Computed values

With r2SCAN, we obtain for Ta$_{2}$HfAs (Cmcm, orthorhombic) a cell volume per atom of 18.1 A^3/atom.

Calculations on Ta$_{2}$PbO$_{6}$ (R-3m, rhombohedral) with r2SCAN yield a cell volume per atom of 13.6 A^3/atom.

With r2SCAN, we obtain for ZrTl$_{2}$Se$_{3}$ (P2$_{1}$/m, monoclinic) a cell volume per atom of 28.9 A^3/atom.

Calculations on Ta3Ru (P4/mmm) with r2SCAN yield a cell volume per atom of 16.8 A^3/atom.